* α-cristobalite SiO₂(101) with an F coverage of 4.9 nm⁻², etch step (*O)3SiF + F(g) → (*O)2SiF2 + *O• (F• breaking the Si-O back bond, from the Si side), surface area of 1.63 nm² per cell: transition-state theory on HSE06-D3(BJ)//r2SCAN+rVV10 (remark: this method missed its lab check on barriers; a barrierless path may exist; semilocal DFT tends to lower or remove radicals' barriers) log10 r (r in s⁻¹ per free site) from the gas phase at 1 Torr, 25 °C 3.6, log10 r (r in s⁻¹ per free site) from the gas phase at 1 Torr, 250 °C 3.7, log10 r (r in s⁻¹ per free site) from the gas phase at 1 Torr, 600 °C 3.9, base-10 logarithm of the forward rate constant in s⁻¹ at 25 °C, with the adsorbed state as the initial state 10.0
* dimer-reconstructed clean (100) surface of silicon, p(2×2) with buckled dimers, etch step CH3F(g) → CH3 (on 1 Si) + F (on 1 Si) (CH3F breaking its C-F bond), surface area of 1.18 nm² per cell: transition-state theory on rev-vdW-DF2//r2SCAN+rVV10 (remark: not checked against measurements) log10 r (r in s⁻¹ per free site) from the gas phase at 1 Torr, 250 °C 4.0, log10 r (r in s⁻¹ per free site) from the gas phase at 1 Torr, 600 °C 3.3, base-10 logarithm of the forward rate constant in s⁻¹ at 25 °C, with the adsorbed state as the initial state 10.6, base-10 logarithm of the forward rate constant in s⁻¹ at 250 °C, with the adsorbed state as the initial state 11.4, base-10 logarithm of the forward rate constant in s⁻¹ at 600 °C, with the adsorbed state as the initial state 11.9
* Si0.5Ge0.5(100)-(2×1), with one H on each dimer atom, etch step (*Si)2(*SiH)GeH + H2O(g) → (*Si)2GeH(OH) + *SiH2 (H2O breaking the Ge-Si dimer bond), at a site where one Ge atom starts bonded to H at 1.54, Si at 2.40, Si at 2.41, Si at 2.44 Å, 1.22 nm² cell: transition-state theory on rev-vdW-DF2//r2SCAN+rVV10 (remark: r2SCAN+rVV10 missed its lab check on barriers; one random arrangement of the alloy) log10 r (r in s⁻¹ per free site) from the gas phase at 1 Torr, 25 °C -18.0, log10 r (r in s⁻¹ per free site) from the gas phase at 1 Torr, 250 °C -9.0, log10 r (r in s⁻¹ per free site) from the gas phase at 1 Torr, 600 °C -4.1, base-10 logarithm of the forward rate constant in s⁻¹ at 25 °C, with the adsorbed state as the initial state -11.8, base-10 logarithm of the forward rate constant in s⁻¹ at 250 °C, with the adsorbed state as the initial state -1.6
* Br-terminated Ge(111), reaction H2(g) + Br* → H* + HBr(g) (exchange with a surface group; the two bonds swap partners) at a surface Ge atom, A = 1.25 nm² per surface cell: transition-state theory on RPBE//r2SCAN+rVV10 (remark: not checked against measurements; a higher saddle may lie on the way) log10 r (r in s⁻¹ per free site), from the gas phase at 1 Torr and 300 °C -15.9, log10 r (r in s⁻¹ per free site), from the gas phase at 1 Torr and 400 °C -12.9, log10 r (r in s⁻¹ per free site), from the gas phase at 1 Torr and 500 °C -10.7